First-principles data

compound; space group; system; functional; remark; result
the gas-phase dissociative electron attachment e⁻ + SiH3(OCH2CF3) → SiH3⁻ + OCH2CF3; -; -; r2SCAN-D4//ωB97X-D3(BJ); not checked against measurements; thermochemical threshold at 0 K 3.13 eV
tetragonal ZrO2:Ba,W (P42/nmc, 6.25% Ba and 6.25% W relative to all cations); -; fully relaxed, single Zr28Ba2W2O64 SQS; DFT (PBEsol); "the same calculation in r2SCAN+rVV10 missed its lab check; the tetragonal cell is distorted, and is tetragonal only on average"; "mean static relative permittivity at constant strain 42.7; lowest eigenvalue of the clamped static dielectric tensor 25.7; middle eigenvalue of the static dielectric tensor at fixed strain 46.0; maximum principal static dielectric constant, strain-clamped 56.3"
Sr and Si co-doped wurtzite GaN (4.17% and 4.17% of cation sites, respectively); -; cell and ions relaxed to zero stress, one Ga44Sr2Si2N48 SQS cell, single ferroelectric domain; r2SCAN+rVV10; -; "clamped-ion e33 -0.85 C/m²; e33 − e33^(0), with e33^(0) the clamped-ion term 1.61 C/m²; clamped-ion elastic stiffness C33 446 GPa"
gas-phase dissociative electron attachment e⁻ + n-C3F7I → CF3CF2CFI + F⁻; -; parent molecule: heptafluoro-1-iodopropane; ωB97M-V//ωB97X-D3(BJ); not checked against measurements; thermochemical threshold at 0 K 1.51 eV
gas-phase reaction IrCp(CO)(CNMe) → IrCp(CO) + CNMe; -; CNMe: methyl isocyanide; a collision-limit estimate on CCSD(T)//PBE0-D3(BJ); "not checked against measurements; a ground state's spin is unsure"; "log10(k∞,max/s⁻¹) at 200 °C -13.5; log10(k∞,max/s⁻¹) at 300 °C -7.9; log10(k∞,max/s⁻¹) at 400 °C -4.0"
an isolated pair of neutral He and Mg atoms; -; lowest electronic state found, spin-unrestricted; scalar-relativistic r2SCAN; -; "⟨S**2⟩ at r = 2 Å 0.00; ⟨S**2⟩ at r = 2.2 Å 0.00; ⟨S**2⟩ at r = 2.4 Å 0.00; ⟨S**2⟩ at r = 2.6 Å 0.00; ⟨S**2⟩ at r = 2.8 Å 0.00; ⟨S**2⟩ at r = 3 Å 0.00"
Ti (titanium); P6_3/mmc; F_i migration, highest-D direction, near-isotropic, exposed to HF and H2 each at 1 bar, Henrian behavior and no compound precipitation assumed; PBEsol + harmonic transition-state theory on rescaled r2SCAN geometries and vibrations; "not checked against measurements; beyond the dilute limit, so only a formal value"; "log10 permeability in atoms/(m·s) at 100 °C 10.1; log10 permeability in atoms/(m·s) at 400 °C 13.9; log10 permeability in atoms/(m·s) at 800 °C 15.7"
substitutional F at the O site in low-density amorphous InGaZnO4 (ρ = 5.53 g/cm³); -; where the host O had one 1.85 Å bond to Ga and two bonds to Zn of 1.87 and 1.97 Å; HSE06 hybrid DFT; "a learned potential made the glass; not checked against measurements; one site in one model"; "V_O filling energy per ½F2 (charge 0 vacant, +1 occupied, εF at the CBM, negative if energy is released) -4.78 eV; V_O filling energy per ½F2 (charge +2 vacant, +1 occupied, εF at the CBM, negative if energy is released) -4.32 eV"
hydroxyl-terminated β-Ga2O3(010), 5.8 terminal OH and 5.8 bridging OH per nm²; -; "reaction O-GaMe2* + H2O → O-GaMe(OH)* + CH4 (co-reactant's ligand exchange; following O-H* + GaMe3 → O-GaMe2* + CH4; the grafted Ga is bonded to one O and one OH of the surface), A = 1.37 nm² per surface cell"; r2SCAN+rVV10; -; "net charge of the reacting Ga atom from Bader analysis of the transition state 1.65 e; net charge of the reacting C atom from Bader analysis of the transition state -0.46 e; net charge of the reacting O atom from Bader analysis of the transition state -1.21 e; net charge of the reacting H atom from Bader analysis of the transition state 0.43 e"
Ru(0001) with one hcp-bound O atom per four top-layer Ru atoms (2×2 periodicity); -; "O atom (bonded to H and C; donating an H bond to O) of intact adsorbed acetic acid, adsorption density 0.99 nm⁻²"; r2SCAN ΔSCF on r2SCAN+rVV10 geometries; -; O 1s XPS peak position on a Fermi-referenced binding-energy scale calibrated with one measured line 533.29 eV
amorphous ternary oxide containing indium and zinc in a mole ratio of 1 to 1; -; mean spectrum of 8 random O atoms, undefected host, quenched structure no. 4, broadening width 1 eV, energies corrected to reproduce the experimental peak in ZnO; r2SCAN with half a core hole; "such values missed their lab check; a learned potential made the glass"; "oxygen K-edge XAS onset (0.25 Mb cross-section threshold) 531.42 eV; O K-edge XAS centroid (528–548 eV) 538.41 eV; location of the 1st of 2 maxima in the O K-edge absorption cross-section 534.1 eV; O K-edge absorption peak energy (2nd of 2 peaks) 536.8 eV"
chlorine-on-oxygen substitutional defect in amorphous indium-gallium-zinc oxide (In:Ga:Zn molar ratio of 1:3:2); -; 3-fold O site, pre-defect distances 1.84/1.85 Å to Ga and 1.99 Å to Zn; HSE06 hybrid DFT; "a learned potential made the glass; not checked against measurements; one site in one model"; "V_O filling energy per ½Cl2 (charge 0 vacant, +1 occupied, εF at the CBM, negative if energy is released) -1.21 eV; V_O filling energy per ½Cl2 (charge +2 vacant, +1 occupied, εF at the CBM, negative if energy is released) -2.18 eV"
one Bi atom on a free-standing pristine MoTe2 monolayer with the trigonal prismatic 1H structure; -; -; rev-vdW-DF2 on r2SCAN+rVV10 geometries; "not checked against measurements; assumes that the spin changes freely"; barrier to cross the sheet from its landing position 1.85 eV
TiO2 in the anatase structure with Ti-site substitution of 5 Ge per 8 f.u.; -; P2, one SQS relaxed to σij = 0, ideal anatase frame with a ≤ b, single domain, 0 K, constant strain; DFT-LDA; the same calculation in r2SCAN+rVV10 missed its lab check; "εr along b between E = −1 and +1 MV/cm 17.8; induced polarization ΔPb at 1 MV/cm (E ∥ b, polarity with the weaker response) 1.49 μC cm⁻²; energy-storage density W at E = 1 MV/cm (E ∥ b, stiffer polarity) 0.74 J/cm³; P_ind along b at 1 MV/cm (softer field polarity) 1.49 μC cm⁻²; dielectric energy density at 1 MV/cm applied in the more easily polarised sense of the b axis 0.75 J/cm³"
an isolated pair of neutral Y and Ta atoms; -; lowest electronic state found, positive if the Ta end is positive; scalar-relativistic r2SCAN; -; "net electric dipole at a pair distance of 0.8 Å -1.11 D; net electric dipole at a pair distance of 0.9 Å -0.57 D; net electric dipole at a pair distance of 1 Å -0.36 D; net electric dipole at a pair distance of 1.1 Å -0.39 D; net electric dipole at a pair distance of 1.2 Å -0.40 D; net electric dipole at a pair distance of 1.3 Å -0.41 D"
amorphous HfO2; -; reaction Hf-O + H2O → Hf-OH + H-O of one molecule with one Hf-O bond, at one 2.2 Å bond picked as typical, with the attacked Hf bonded to 6 O, and the leaving O to 4 Hf at angles of 99°, 102° and 105° to the bond; PBE0-D3(BJ) on r2SCAN+rVV10 geometries; "the same calculation in r2SCAN+rVV10 missed its lab check on reaction energies; a learned potential made the glass; other bonds change too; the search is unsure in glasses with a metal; the attacked bond doesn't fully break"; ΔE_rxn (vs. free molecule + empty glass, negative = favourable) 1.18 eV
rutile-phase TiO2 containing 1 Lu in place of Ti and 1 F in place of O per 8 formula units; -; stress-free orthorhombic cell (Imm2), most stable ordering examined, axes of the rutile prototype with a ≤ b; DFT-LDA; "not checked against measurements; undoped rutile TiO2 comes out much too soft; includes local shifts around the defects"; "average polar shift of Ti in the a direction 0.029 angstrom; average Ti polar off-centering along b 0.029 angstrom; mean Ti polar displacement ⟨uc⟩ 0.000 angstrom; P_ionic from formal oxidation states 6.3 μC cm⁻²"
Si0.5Ge0.5(100), with OH on each dimer's Si and H on its Ge, on alternate sides of the row; -; reaction OH* + BuSH → SBu* + H2O (BuSH = butanethiol), A = 1.22 nm² per cell; rev-vdW-DF2//r2SCAN+rVV10; "not checked against measurements; one random arrangement of the alloy"; "E(adsorbed products) − E(separated reactants) -0.48 eV; ΔE, separated reactants → separated products -0.04 eV; energy of the separated products relative to the separated reactants, with surface annealing -0.16 eV; energy required to desorb the gaseous product 0.44 eV"
zinc blende aluminum phosphide; -; Fe_i defect; DD-RSH-CAM; "a lower state may be missing; this method missed its lab check on levels"; emission bandwidth at 300 K for hole capture by a center of charge +1 0.30 eV
amorphous Si3N4 film surface with NH2 and NH site densities of 4.3 and 4.3 nm⁻², respectively; -; reaction Mo(CO)6 → MoC6O6(NH2)* (in which the surface's Si-N bond parts, with what it took from the surface in brackets), surface cell area 1.16 nm², p = 10 Pa; transition-state theory on optB88-vdW//r2SCAN+rVV10; "r2SCAN+rVV10 missed its lab check on sticking probabilities; its edge-sharing tetrahedra may be unusually reactive; one patch of a glass that a learned potential made; the product can fall back, so it assumes a further step that takes 1 s; the slab has a lower form; with estimated vibrations"; "log10 of the net rate per site in s⁻¹ at 150 °C, ignoring competing reactions -11.9; log10 of the net rate per site in s⁻¹ at 250 °C, ignoring competing reactions -9.7; log10 of the net rate per site in s⁻¹ at 350 °C, ignoring competing reactions -8.7; log10 of the net rate per site in s⁻¹ at 450 °C, ignoring competing reactions -9.2"
Al(CH2CHCH2)I2 adsorbed on Al/Ir-terminated IrAl(110); -; -; detailed balance with unit sticking on r2SCAN+rVV10//rev-vdW-DF2; the same calculation in rev-vdW-DF2 missed its lab check on binding energies; "log10 of the desorption rate constant in s⁻¹ at 200 °C -24.3; log10 of the desorption rate constant in s⁻¹ at 300 °C -16.7; log10 of the desorption rate constant in s⁻¹ at 400 °C -11.4"
reaction SiF* → F* + Si* on Si-terminated MnP-type RhSi(011) (axes b < a < c); -; -; optB88-vdW//rev-vdW-DF2; not checked against measurements; surface reaction energy ΔE, each adsorbate in its own cell -0.36 eV
single Ni adatom on free-standing pristine monolayer 1H-WSe2 under 2% biaxial tensile strain; -; -; rev-vdW-DF2 on r2SCAN+rVV10 geometries; not checked against measurements; barrier to cross the sheet from its landing position 1.04 eV
Ge(100) (2×1) dimer surface, one OH and one H per dimer, OH on the same-side atom of successive dimers; -; reaction O-H* + BCl3 → O-BCl2* + HCl (first ligand exchange), A = 1.28 nm² per surface cell; r2SCAN+rVV10; not checked against measurements; "energy of adsorption before reaction, with negative values for bound states -1.45 eV; energy of reaction between isolated reactants and isolated products -0.78 eV; reaction energy from separated reactants to adsorbed products, before desorption -1.04 eV; energy of desorption of the gaseous product 0.26 eV"